{"compound": "HfZrO4 (HZO)", "space_group": "Pc", "system": "pair made of a vacancy on the oxygen sublattice and a magnesium dopant on a hafnium site, polar orthorhombic phase, Hf and Zr in alternate (001) planes, charge -1, spin 1/2, on the O site with 2 Hf and 1 Zr at a mean 2.11 Å, about C1 symmetry, nucleus: Mg with 5 O at 2.09 to 2.19 Å, part of the defect, 3.97 Å from the atom with the most spin", "method": "r²SCAN on HSE06 geometries", "e²qQ/h for ²⁵Mg [MHz]": -7.50, "spin-up minus spin-down electron count in the atom's Voronoi cell [electrons]": 0.106}
{"compound": "MgO (magnesium oxide)", "space_group": "Fm-3m", "system": "pair made of a sodium dopant on a magnesium site and a nitrogen dopant on an oxygen site, charge +1, spin 1/2, about Cs symmetry, nucleus: Mg with 5 O at 1.92 to 2.17 Å and 1 N at 1.96 Å, 1.96 Å from the atom with the most spin", "method": "PBEsol on HSE06 geometries", "remark": "this charge is never the stable one", "e²qQ/h for ²⁵Mg [MHz]": 12.2, "spin-up minus spin-down electron count in the atom's Voronoi cell [electrons]": -0.003}
{"compound": "baddeleyite-type hafnium oxide", "system": "pair made of a niobium dopant on a hafnium site and a magnesium dopant on a hafnium site, charge 0, spin 1/2, about C1 symmetry, nucleus: Mg with 6 O at 2.10 to 2.23 Å, part of the defect, 2.17 Å from the atom with the most spin", "method": "HSE", "remark": "this charge is never the stable one", "e²qQ/h for ²⁵Mg [MHz]": -5.16, "electric field gradient asymmetry parameter": 0.65, "spin-up minus spin-down electron count in the atom's Voronoi cell [electrons]": -0.003, "integrated s spin density inside the atomic PAW sphere [electrons]": -0.001, "l = 1 component of the spin population in the atom's PAW sphere [electrons]": -0.001}
{"compound": "wurtzite aluminum nitride", "space_group": "P63mc", "system": "pair made of a titanium dopant on an aluminum site and a magnesium dopant on an aluminum site, charge +1, spin 1/2, about Cs symmetry, nucleus: Mg with 4 N at 1.98 to 2.21 Å, part of the defect, 2.21 Å from the atom with the most spin", "method": "PBEsol on HSE06 geometries", "e²qQ/h for ²⁵Mg [MHz]": 14.3, "spin-up minus spin-down electron count in the atom's Voronoi cell [electrons]": 0.021}
{"compound": "h-boron nitride", "space_group": "P63/mmc", "system": "pair made of a nitrogen antisite on the boron site and a magnesium dopant on a boron site, at the measured lattice, charge +2, spin 1/2, about C1 symmetry, nucleus: Mg with 4 N at 1.94 to 2.11 Å, part of the defect, 1.97 Å from the atom with the most spin", "method": "r²SCAN on HSE06 geometries", "e²qQ/h for ²⁵Mg [MHz]": -13.8, "spin-up minus spin-down electron count in the atom's Voronoi cell [electrons]": 0.001}
{"compound": "α-Al2O3", "space_group": "R-3c", "system": "Mg on Al's site next to N on O's site, charge -1, spin 1/2, about C1 symmetry, nucleus: Mg with 5 O at 1.93 to 2.12 Å and 1 N at 2.18 Å, part of the defect, 2.18 Å from the atom with the most spin", "method": "DD-PBE0 on HSE06 geometries", "e²qQ/h for ²⁵Mg [MHz]": 4.49, "spin-up minus spin-down electron count in the atom's Voronoi cell [electrons]": 0.024}